DFT results

| Crystal | Space group | Method | Volume [Å^3/atom] |
|---|---|---|---|
| CoF$_{6}$Fe | P2/c | r2SCAN+U | 13.1 |
| B$_{2}$BaF$_{2}$O$_{3}$ | P31m | r²SCAN | 10.9 |
| As$_{4}$Cs$_{2}$Ga$_{2}$Ti | P4$_{2}$/mcm | r²SCAN | 29.0 |
| Fe3VO6 | P1 | r2SCAN+U | 11.1 |